Calculated properties

rev-vdW-DF2 predicts that the reaction Zr(CH3O)(MeCp)* → Zr(MeCp)* + CH3O* on Al-terminated D023-ZrAl3(110) has a Zr-O distance in the transition state (breaking bond) of 3.01 Å, a magnitude of the transition state's imaginary frequency (rigid slab) of 161 cm-1, a net Bader charge on the adsorbate in the transition state of -0.23 e and a zero-point correction to the forward barrier of -0.03 eV.